When a neutral aluminum-on-indium antisite defect in AlInO₃ [R3c] (40-atom cell, from the pure elements) is calculated with revTPSS (remark: doubtful: it includes the strain energy of another functional's geometry), the formation energy E_f is -3.19 eV.

When a neutral Al interstitial in zinc-blende AlAs [F-43m] (32-atom cell, Al-rich) is calculated with MACE-MPA-0+D3(BJ) (machine-learned potential), the formation energy E_f is 1.82 eV.

When a neutral Ga-on-In antisite in InGaS2 [P63mc] (under +1.5% of biaxial strain in the (0001) plane, 32-atom cell, from the pure elements) is calculated with PBE+D3(BJ), the formation energy E_f is -0.27 eV.

We ran LDA on the neutral nitrogen vacancy (next to 3 Sn) in Sn₃Si₃N₈ [P6̄] (28-atom cell, from the pure elements) (remark: doubtful: it includes the strain energy of another functional's geometry) and found that its formation energy E_f is 2.18 eV.

When the neutral silver vacancy in B2 ScAg [Pm3̄m] (32-atom cell, Sc-rich) is calculated with MACE-MPA-0 (machine-learned potential), the formation energy E_f is 0.91 eV.

When a neutral Ga vacancy (site 4 of 4) in InGa4N5 [R3m] (30-atom cell, from the pure elements) is calculated with GGA-PBE, the formation energy E_f is 6.73 eV.

We ran GGA-PBEsol on a neutral Cu-on-Co antisite in CoCu [P-6m2] (36-atom cell, Cu-rich) and found that its formation energy E_f is 0.26 eV.

We ran GGA-PBEsol on a neutral C interstitial in C49 HfSi2 [Cmcm] (30-atom cell, Hf-rich) and found that its formation energy E_f is 2.59 eV.

When the neutral bismuth vacancy (site 3 of 3) in Bi₃SbTe₆ [P1] (30-atom cell, from the pure elements) is calculated with r²SCAN+D3(BJ), the formation energy E_f is 2.32 eV.

We ran GGA-PBEsol on the neutral hafnium vacancy (next to 1 S and 5 Se) in a sheet of HfSSe (27-atom cell, from the pure elements) (remark: doubtful: it includes the strain energy of another functional's geometry) and found that its formation energy E_f is 5.94 eV.

We ran LDA on the neutral germanium vacancy in alpha-quartz germania (27-atom cell, Ge-rich) (remark: doubtful: it includes the strain energy of another functional's geometry) and found that its formation energy E_f is 12.83 eV.

When a neutral titanium-on-magnesium antisite defect (4-fold site) in Mg₄HfTiO₈ [C2/m] (28-atom cell, from the pure elements) is calculated with r²SCAN (remark: doubtful), the formation energy E_f is 0.75 eV.

We ran MACE-MPA-0 (machine-learned potential) on a neutral N vacancy (next to 4 Hf and 2 Ti) in Hf3TiN4 [Pm-3m] (32-atom cell, from the pure elements) and found that its formation energy E_f is 3.08 eV.

We ran r²SCAN on the neutral tin vacancy (site 3 of 4) in Sn₄S₇Se [Pm] (24-atom cell, from the pure elements) (remark: doubtful: it includes the strain energy of another functional's geometry) and found that its formation energy E_f is 4.46 eV.

When a neutral Al vacancy in In2AlAs2Sb [Imm2] (30-atom cell, from the pure elements) is calculated with LDA (remark: doubtful: it includes the strain energy of another functional's geometry), the formation energy E_f is 3.32 eV.

We ran vdW-DF on a neutral Cu-on-Ni antisite in NiCuSi [F-43m] (24-atom cell, from the pure elements) (remark: doubtful: it includes the strain energy of another functional's geometry) and found that its formation energy E_f is 0.84 eV.

When a neutral arsenic-on-indium antisite defect in CuPt-type InGaAs₂ (28-atom cell, from the pure elements) is calculated with GGA-PBEsol, the formation energy E_f is 1.50 eV.

When a neutral indium-on-phosphorus antisite defect in In₃PAs₂ [I4̄m2] (under -1.5% of biaxial strain in the (001) plane, 30-atom cell, from the pure elements) is calculated with revPBE (remark: doubtful: it includes the strain energy of another functional's geometry), the formation energy E_f is 2.72 eV.

When a neutral Sn vacancy (6-fold site) in spinel Sn3N4 [Fd-3m] (28-atom cell, Sn-rich) is calculated with PET-OMat-S (machine-learned potential), the formation energy E_f is 7.23 eV.

We ran LDA on a neutral S-on-C antisite in Al2CS [R3m] (28-atom cell, from the pure elements) (remark: doubtful: it includes the strain energy of another functional's geometry) and found that its formation energy E_f is -1.48 eV.

We ran MS2 on the neutral silicon vacancy (site 3 of 5) in SnSi₇ [Cmm2] (24-atom cell, Sn-rich) (remark: doubtful: it includes the strain energy of another functional's geometry) and found that its formation energy E_f is 4.36 eV.

When the neutral hafnium vacancy (site 3 of 3) in Hf₃SSe₅ [P3m1] (63-atom cell, from the pure elements) is calculated with LDA (remark: doubtful: it includes the strain energy of another functional's geometry), the formation energy E_f is 6.99 eV.

We ran PET-OMat-S (machine-learned potential) on a neutral Ge vacancy (next to 3 Si and 1 Sn) in Sn2GeSi [P3m1] (32-atom cell, from the pure elements) and found that its formation energy E_f is 1.72 eV.

When a neutral tellurium-on-cadmium antisite defect in MgCd₂STe₂ [I4̄m2] (30-atom cell, from the pure elements) is calculated with r²SCAN (remark: doubtful: it includes the strain energy of another functional's geometry), the formation energy E_f is 2.77 eV.

We ran r²SCAN on the neutral phosphorus vacancy in Al₄PBi₂Sb [P3m1] (32-atom cell, from the pure elements) and found that its formation energy E_f is 3.50 eV.

We ran MACE-MPA-0+D3(BJ) (machine-learned potential) on a neutral magnesium-on-zinc antisite defect in MgZnSe₂ [R3̄m] (28-atom cell, from the pure elements) and found that its formation energy E_f is -1.79 eV.

When the neutral aluminum vacancy in InAlO₂ [P6₃/mmc] (32-atom cell, from the pure elements) is calculated with GGA-PBEsol, the formation energy E_f is 10.75 eV.

When the neutral arsenic vacancy in Al₂AsSb [P3m1] (36-atom cell, from the pure elements) is calculated with MACE-MPA-0 (machine-learned potential), the formation energy E_f is 3.15 eV.

When a neutral tantalum-on-niobium antisite defect in TaNbN₂ [P6̄m2] (36-atom cell, from the pure elements) is calculated with MACE-MPA-0 (machine-learned potential), the formation energy E_f is -0.06 eV.

When the neutral cobalt vacancy in FeSi-type cobalt monosilicide (32-atom cell, Co-rich) is calculated with LDA (remark: doubtful: it includes the strain energy of another functional's geometry), the formation energy E_f is 1.73 eV.

We ran r²SCAN+D3(BJ)-ATM on neutral interstitial boron in zirconium disilicide [Cmcm] (30-atom cell, Si-rich) (remark: doubtful: it includes the strain energy of another functional's geometry) and found that its formation energy E_f is 2.54 eV.

When a neutral silicon-on-carbon antisite defect (next to 1 Hf and 3 Si) in HfSiC₂ [P6₃mc] (32-atom cell, from the pure elements) is calculated with LDA (remark: doubtful: it includes the strain energy of another functional's geometry), the formation energy E_f is 0.61 eV.